Computed values

Task: estimate the r2SCAN+rVV10 result for the band of the Ga-N stretch of NH2 bonded to Ga (2 modes per cell) at the reacting site after the step N-H* + HfCl4 → N-HfCl3* + HCl on GaN(10-10) surface with each top-layer Ga capped by one NH2 and each top-layer N by one H (lateral cell size 1.0 nm²) (remark: the product may have lower forms).
Answer: harmonic vibrational frequency (intensity-weighted average) 617 cm-1 and harmonic frequency ω of the deuterated analog (D for H) 594 cm-1

Task: estimate the r2SCAN molecular dynamics result for the recoil ejection of O from the surface of restructured clean monoclinic HfO2(001) slab (PKA: O with 4 O–Hf bonds to the surface, depth from topmost atom: 2.13 Å, E_PKA = 13.89 eV, direction: outward normal, cell: 1.06 nm², temperature: 0 K, one trajectory).
Answer: displacement of O along the outward surface normal after 4.23 fs 0.54 Å, displacement of O along the outward surface normal after 8.79 fs 1.07 Å, displacement of O along the outward surface normal after 12.97 fs 1.52 Å, displacement of O along the outward surface normal after 18.6 fs 2.05 Å, displacement of O along the outward surface normal after 25.14 fs 2.58 Å and displacement of O along the outward surface normal after 31.26 fs 3.01 Å

Task: estimate the HISS result for a Si3≡Si• dangling bond near the Al2O3/Si(001) interface (0.5 Å into the Si from interface 2, the lower (001) face of Si against Al2O3, total charge 0, reaction: among the atoms of Si-Cl + H2O, a step that breaks Si-Cl, Al-O and O-H and forms Si-O, Al-Cl and O-H) (remark: one path at one site in one model; a more direct path may be much lower; more than one step, with one saddle converged; not checked against measurements).
Answer: TS energy vs. isolated neutral passivated site + H2O(g) 0.87 eV

Task: estimate the r2SCAN result for an ordered alloy with P substituting for 1 of 8 N atoms in TiN (Fm-3m) (neutral Ti8N7P cell of symmetry Fm-3m, in tension along [100], other stresses relaxed).
Answer: Ti-N bond length (most elongated bond of this type) under a tensile strain of 0% 2.018 Å, Ti-N bond length (most elongated bond of this type) under a tensile strain of 1% 2.036 Å, Ti-N bond length (most elongated bond of this type) under a tensile strain of 2.5% 2.063 Å, Ti-N bond length (most elongated bond of this type) under a tensile strain of 5% 2.108 Å, Ti-N bond length (most elongated bond of this type) under a tensile strain of 7.5% 2.152 Å and Ti-N bond length (most elongated bond of this type) under a tensile strain of 10% 2.200 Å

Q: What does DD-PBE0 on HSE06 geometries give for Tc on Ti's site in tetragonal SrTiO3 (I4/mcm) (charge +2, spin 1/2, about C1 symmetry, nucleus: O with 1 Ti at 1.96 Å, 1 Tc at 1.98 Å and 2 Sr at 2.73 to 2.75 Å, 1.98 Å from the atom with the most spin) (remark: some of the distortion may be the host's own)?
A: The ¹⁷O A_iso is -0.97 MHz, the axial component of the ¹⁷O hyperfine tensor, (A∥ − A_iso)/2 is -7.76 MHz, the ¹⁷O CQ is -2.90 MHz and the Voronoi spin population of the atom is 0.052 electrons.

Q: What does HSE06 give for interstitial O near the interfaces of HfO2 over SiO2 on Si(110) (1.1 Å into the amorphous HfO2 from interface 3, the second interface of SiO2 with HfO2, bonded to 3 Hf + 1 O at charge 0, bonded to 2 Hf at charge -2) (remark: one site in one model; its depth differs with its charge; this method missed its lab check)?
A: The effective electron correlation energy, U_eff, of the defect in charge state -1 is -0.16 eV.

Q: What does r2SCAN give for a Ga atom (bonded to 4 O; 3.78 Å from the defect) at an O vacancy with one H 2.9 Å away (charge -1; as H on metal; the missing O was bonded to 1 Ga and 2 Zn; the metals nearest to the vacant site are Ga at 1.5 Å, Zn at 1.7 Å, Zn at 1.8 Å, Zn at 2.7 Å and Ga at 3.3 Å) in amorphous 1:3:6 indium-gallium-zinc oxide (remark: such values missed their lab check; a learned potential made the glass; metals trap two of the electrons, and in HSE06 such forms are almost never as stable as charge +1)?
A: The ⁷¹Ga quadrupole coupling constant (C_Q) is -7.8 MHz and the η (EFG) is 0.89.

Task: estimate the HSE06+D3(BJ) result for a near-interface oxygen interstitial in a-HfO2/ML-MoS2 (0.1 Å into the monolayer MoS2 from interface 1, bonded to 1 S at charge 0, bonded to 1 H + 1 Hf at charge -2) (remark: one site in one model; the defect moves or rebonds away from this site; this method missed its lab check; includes rebonding).
Answer: ΔQ (0/-2) 9.3 amu^½ Å

Task: estimate the PBEsol ΔSCF on r2SCAN+rVV10 geometries result for a Si atom (in Cl2HO3Si; bonded to O and 2 Cl, and to O of the surface) of the adsorbed product of the step O-SiHCl2* + O3 → O-SiCl2(OOOH)* (earlier: SiHCl3 binds at O-H and loses Cl as HCl) on low-cristobalite SiO2 (101) facet terminated by single silanols at 4.9/nm² (coverage 0.61 × 10¹⁴ cm⁻²) (remark: not checked against measurements; the product may have lower forms).
Answer: Si 2p3/2 core-level shift relative to Si bonded to H and 3 Cl in gas-phase SiHCl3 -0.50 eV

Task: estimate the r2SCAN on HSE06 geometries result for a Co_{Hf} center in hafnon (HfSiO4) (charge -3, spin 1, about C2v symmetry, nucleus: Hf with 8 O at 2.00 to 2.36 Å, 3.4 Å from the atom with the most spin, mean of 2 alike).
Answer: Voronoi spin population of the atom -0.013 electrons

Q: What does RPBE on r2SCAN+rVV10 geometries give for a shorted capacitor of polar (Pca21) Hf0.5Zr0.5O2 (001) between O-ended IrO2(100) electrodes (8 cation planes thick, ordered alloy, rutile IrO2 strained to fit the film, abrupt single-domain model, polarization counted from cubic fluorite, with 1 O added for each outermost cation at its top interface, polarized away from the top interface) (remark: not checked against measurements; the film became distorted at an interface; the reference film became distorted at an interface)?
A: The top-interface CBO shift from the stoichiometric-interface value is 0.26 eV.

Task: estimate the r2SCAN ΔSCF on r2SCAN+rVV10 geometries result for a Si atom (bonded to C and 3 Cl, and to O of the surface) of intact adsorbed Si(nPr)Cl3 on hydroxylated anatase TiO2(001), with 4.7 terminal OH per nm² (coverage 0.78 per nm²) (remark: not checked against measurements; the real surface's full reconstruction is left out).
Answer: core-level Si 2p3/2 binding-energy shift (relative to Si bonded to C and 3 Cl in gaseous Si(nPr)Cl3) -1.04 eV, initial-state part of the Si 2p3/2 shift (relative to Si bonded to C and 3 Cl in gaseous Si(nPr)Cl3) 0.23 eV and final-state (screening) part of the Si 2p3/2 shift (relative to Si bonded to C and 3 Cl in gaseous Si(nPr)Cl3) -1.27 eV